Simulation summary

Task: estimate the r2SCAN meta-GGA result for FeIr6Ga5 in Immm.
Answer: magnetic moment per atom 0.37 μ_B/atom

Task: estimate the r2SCAN meta-GGA result for La6TiGe2S14 in P3.
Answer: magnetic moment per atom 0.00 μ_B/atom